Computed values

Bi2Co2NbSc (Pmn21, no. 31) | r2SCAN | Sc phonon band center 216 cm⁻¹ | Nb phonon band center 179 cm⁻¹ | Co phonon band center 210 cm⁻¹ | Bi phonon band center 113 cm⁻¹
SmOCl (P4/nmm, no. 129) | r2SCAN | Sm phonon band center 137 cm⁻¹ | O phonon band center 432 cm⁻¹ | Cl phonon band center 164 cm⁻¹
AgGe2AsSe6 (C2/c, no. 15) | r²SCAN+rVV10 | Ag phonon band center 76 cm⁻¹ | Ge phonon band center 186 cm⁻¹ | As phonon band center 140 cm⁻¹ | Se phonon band center 135 cm⁻¹
SrCa3Ge2 (Pmc21) | r2SCAN | Sr phonon band center 98 cm⁻¹ | Ca phonon band center 156 cm⁻¹ | Ge phonon band center 120 cm⁻¹
GaSbO4 (I41md, no. 109) | r2SCAN | Ga phonon band center 233 cm⁻¹ | Sb phonon band center 245 cm⁻¹ | O phonon band center 492 cm⁻¹
Ba(O2)F3 (P-1) | r²SCAN+rVV10 | Ba phonon band center 104 cm⁻¹ | O phonon band center 438 cm⁻¹ | F phonon band center 208 cm⁻¹
K4RuN6O12 (R-3, no. 148) | r2SCAN | K phonon band center 113 cm⁻¹ | Ru phonon band center 236 cm⁻¹ | N phonon band center 809 cm⁻¹ | O phonon band center 439 cm⁻¹
anti-CdCl2-type Cs2O (R-3m, no. 166) | r²SCAN+rVV10 | Cs phonon band center 66 cm⁻¹ | O phonon band center 204 cm⁻¹
EuSeO3Cl (Pnma, no. 62) | r2SCAN | Eu phonon band center 126 cm⁻¹ | Se phonon band center 250 cm⁻¹ | Cl phonon band center 132 cm⁻¹ | O phonon band center 406 cm⁻¹
cubic Laves phase Rh2Ca | r2SCAN | Ca phonon band center 186 cm⁻¹ | Rh phonon band center 129 cm⁻¹
Ti2InN (P63/mmc) | r2SCAN | Ti phonon band center 260 cm⁻¹ | In phonon band center 125 cm⁻¹ | N phonon band center 519 cm⁻¹
MnBaSbF (P4/nmm, no. 129) | r²SCAN+rVV10 | Ba phonon band center 97 cm⁻¹ | Mn phonon band center 157 cm⁻¹ | Sb phonon band center 113 cm⁻¹ | F phonon band center 221 cm⁻¹
CsYSeO3Cl2 (P21/c, no. 14) | r²SCAN+rVV10 | Cs phonon band center 54 cm⁻¹ | Y phonon band center 181 cm⁻¹ | Se phonon band center 256 cm⁻¹ | Cl phonon band center 136 cm⁻¹ | O phonon band center 431 cm⁻¹
VSe3 (P21/m, no. 11) | r²SCAN+rVV10 | V phonon band center 233 cm⁻¹ | Se phonon band center 147 cm⁻¹
Mg2Sn3O8 (P63mc) | r2SCAN | Mg phonon band center 308 cm⁻¹ | Sn phonon band center 211 cm⁻¹ | O phonon band center 460 cm⁻¹
V2CaO4 (Fddd, no. 70) | r²SCAN+U | Ca phonon band center 248 cm⁻¹ | V phonon band center 285 cm⁻¹ | O phonon band center 437 cm⁻¹
PbRb4Br6 (R-3c, no. 167) | r²SCAN+rVV10 | Rb phonon band center 67 cm⁻¹ | Pb phonon band center 70 cm⁻¹ | Br phonon band center 78 cm⁻¹
BiAuO3 (Pnma) | r²SCAN+rVV10 | Bi phonon band center 103 cm⁻¹ | Au phonon band center 152 cm⁻¹ | O phonon band center 419 cm⁻¹
ScSiSe3 (R-3, no. 148) | r²SCAN+rVV10 | Sc phonon band center 201 cm⁻¹ | Si phonon band center 372 cm⁻¹ | Se phonon band center 144 cm⁻¹
YAsTe (Pnma, no. 62) | r²SCAN+rVV10 | Y phonon band center 143 cm⁻¹ | As phonon band center 150 cm⁻¹ | Te phonon band center 113 cm⁻¹
IrNiF6 (R-3, no. 148) | r²SCAN+U | Ni phonon band center 229 cm⁻¹ | Ir phonon band center 197 cm⁻¹ | F phonon band center 331 cm⁻¹
VLiCs2S4 (Fddd, no. 70) | r²SCAN+rVV10 | Cs phonon band center 55 cm⁻¹ | Li phonon band center 360 cm⁻¹ | V phonon band center 319 cm⁻¹ | S phonon band center 216 cm⁻¹
CmHCl2 (R3m, no. 160) | r²SCAN+rVV10 | average phonon frequency ⟨ω⟩ for Cm atoms 97 cm⁻¹ | H phonon band center 1092 cm⁻¹ | Cl phonon band center 181 cm⁻¹
FeGeOS (Pca21) | r2SCAN | Fe phonon band center 159 cm⁻¹ | Ge phonon band center 162 cm⁻¹ | O phonon band center 368 cm⁻¹ | S phonon band center 233 cm⁻¹
RbTaCl6 (C2/c) | r²SCAN+rVV10 | Rb phonon band center 57 cm⁻¹ | Ta phonon band center 133 cm⁻¹ | Cl phonon band center 183 cm⁻¹
TaFeO4 (Pbcn, no. 60) | r²SCAN+U | Fe phonon band center 232 cm⁻¹ | Ta phonon band center 177 cm⁻¹ | O phonon band center 455 cm⁻¹
AgZnPO4 (P21/c) | r2SCAN | Ag phonon band center 83 cm⁻¹ | Zn phonon band center 187 cm⁻¹ | P phonon band center 630 cm⁻¹ | O phonon band center 501 cm⁻¹
Al2Ru3B2 (Cmmm, no. 65) | r2SCAN | Ru phonon band center 178 cm⁻¹ | Al phonon band center 318 cm⁻¹ | B phonon band center 514 cm⁻¹
orthorhombic NiLi2O2 | r²SCAN+U | Li phonon band center 436 cm⁻¹ | Ni phonon band center 278 cm⁻¹ | O phonon band center 470 cm⁻¹
La2SiO7C (P-1, no. 2) | r2SCAN | La phonon band center 135 cm⁻¹ | Si phonon band center 580 cm⁻¹ | C phonon band center 1007 cm⁻¹ | O phonon band center 474 cm⁻¹
C4H6O6Zn (P21/c, no. 14) | r²SCAN+rVV10 | Zn phonon band center 165 cm⁻¹ | H phonon band center 1659 cm⁻¹ | C phonon band center 905 cm⁻¹ | O phonon band center 484 cm⁻¹
MnS2O4As2F12 (Fdd2, no. 43) | r²SCAN+U | Mn phonon band center 183 cm⁻¹ | As phonon band center 345 cm⁻¹ | S phonon band center 392 cm⁻¹ | O phonon band center 419 cm⁻¹ | F phonon band center 339 cm⁻¹